First-principles data

M05-2X run on wurtzite-stannite Cu2ZnGeS4 (Pmn21) finished: median energy of optical excitations = 9.952 eV
rVV10 run on Ca₂MnI₆ (R3̄, rhombohedral) finished: shear modulus (VRH average) = 8.91 GPa, modulus of elasticity (Hill average) = 22.89 GPa, elastic stiffness c11 = 37.26 GPa, elastic stiffness c12 = 11.82 GPa, elastic stiffness c13 = 10.01 GPa, elastic stiffness c33 = 24.58 GPa
TM run on Zr₅CoSb₃ (P6₃/mcm, hexagonal), Ta substituting for Zr (17-fold site), substituted fraction x = 1/20 finished: electronic DOS in a window of about ±0.4 eV centered on the Fermi energy = 0.685 states/eV per atom
r2SCAN+D3(BJ)-ATM run on CaMg₂₆Sc₁₈Ru₉ (P4/mmm, tetragonal) finished: electronic DOS in a window of about ±0.4 eV centered on the Fermi energy = 0.424 states/eV per atom
PET-OMat-S+D3(BJ) (machine-learned potential) run on hafnium disulfide (C2/m, monoclinic) finished: shear modulus (VRH average) = 17.34 GPa, modulus of elasticity (Hill average) = 45.38 GPa, polycrystalline Poisson's ratio ν (Hill average) = 0.309
r²SCAN run on Ta4VCrFe2 (P4/mmm) (remark: doubtful: the cells may be in different spin or electronic states, so their differences needn't come from the stated change) finished: formation energy referenced to the Pm3̄m phases of Ta₂CrFe and Ta₂VFe = -1.510 meV atom⁻¹
HSE run on TiSi2-type RuAl₂, Br substituting for Ru, substituted fraction x = 1/8 finished: computed highest occupied to lowest unoccupied eigenvalue gap = 0.000 eV
r2SCAN+SOC run on α-Sn (Fd-3m), C substituting for Sn, 1 in 32 finished: electronic DOS in a window of about ±0.4 eV centered on the Fermi energy = 0.104 states/eV per atom
HSE run on CoGaGe (P4/nmm, tetragonal), (001) surface, 10.9-Å-thick slab (remark: doubtful) finished: degree of spin polarisation around E_F = 95.54 %
r²SCAN run on CoMg₇Zn (P6̄, hexagonal) finished: density = 2.829 g/cm3, average distance from each atom to its closest neighbor = 2.741 angstrom, lattice parameter along the a axis = 7.939 angstrom, length of lattice vector c = 3.167 angstrom, mean separation ⟨d⟩ between zinc and its 11 closest neighbors = 2.951 angstrom, mean separation ⟨d⟩ between magnesium and its 11 closest neighbors = 3.030 angstrom
r²SCAN run on Ti₂Ag (I4/mmm, tetragonal), Y substituting for Ti, substituted fraction x = 1/18 finished: lattice parameter along the a axis = 2.969 angstrom, length of lattice vector c = 11.96 angstrom, mean distance between the dopant and its 12 nearest neighbours = 2.983 angstrom, lattice volume change on a per-atom basis = 2.863 %
MGGAC run on RhPt₂, film, in (001) orientation,, approximately 12 Å thick, with Ir on the outermost Pt sites finished: vacuum work function = 5.53 eV
GGA-PBEsol run on chalcopyrite copper gallium telluride, Bi substituting for Cu, substituted fraction x = 1/8 (remark: doubtful) finished: substitution energy E_sub = 2.47 eV
vdW-DF3-opt1 run on Cs₄ZnAs₂ (R3̄m, rhombohedral), (112̄0) surface, 15.4-Å-thick slab finished: IP = 2.55 eV
r2SCAN+rVV10 run on BaMgCu₂ (R3̄m, rhombohedral), Pb substituting for Mg, substituted fraction x = 1/8 finished: electronic DOS in a window of about ±0.4 eV centered on the Fermi energy = 0.513 states/eV per atom
GGA-PBEsol run on Y₄Zn₃Al (Pmmm, orthorhombic), neutral C interstitial, 32-atom host supercell finished: electronic DOS in a window of about ±0.4 eV centered on the Fermi energy = 0.788 states/eV per atom
rVV10 run on Cu2SnCl6 (R-3) finished: shear modulus (VRH average) = 9.24 GPa, modulus of elasticity (Hill average) = 24.12 GPa, elastic stiffness c11 = 46.00 GPa, elastic stiffness c12 = 18.03 GPa, elastic stiffness c13 = 8.59 GPa
r2SCAN+rVV10 run on FePt₃Ni₄ (Immm, orthorhombic), (010) surface, 9.4-Å-thick slab (remark: doubtful: it includes the strain energy of another functional's geometry) finished: surface formation energy = 2.67 J/m2
HISS run on CsCl-type PdCu, Ge substituting for Pd, substituted fraction x = 1/16 (remark: doubtful) finished: electronic DOS in a window of about ±0.4 eV centered on the Fermi energy = 0.191 states/eV per atom
r²SCAN run on CoNi (R3̄m, rhombohedral), (0001) surface, 8.0-Å-thick slab finished: surface formation energy = 2.08 J/m2
r²SCAN run on molybdenum trioxide (P4/nmm, tetragonal) finished: density = 4.213 g/cm3, average distance from each atom to its closest neighbor = 1.798 angstrom, lattice parameter along the a axis = 5.261 angstrom, length of lattice vector c = 4.099 angstrom, mean separation ⟨d⟩ between molybdenum and its 5 closest neighbors = 1.854 angstrom; vs observed: MoO3 (molybdite, Pnma): density 4.72 g/cm³
r2SCAN-L run on wolframite-type gallium tantalate (P2/c, monoclinic), Ni substituting for Ta, substituted fraction x = 1/4 (remark: doubtful: it includes the strain energy of another functional's geometry) finished: substitution energy E_sub = 9.86 eV
r2SCAN+rVV10 run on α-TeVO₄, (001) surface, 18.1-Å-thick slab (remark: doubtful: it includes the strain energy of another functional's geometry) finished: surface formation energy = 0.69 J/m2
HSE run on Ti₃Ir₂Si₃ (Cmcm, orthorhombic), Cu substituting for Ir, substituted fraction x = 1/12 finished: electronic DOS in a window of about ±0.4 eV centered on the Fermi energy = 0.443 states/eV per atom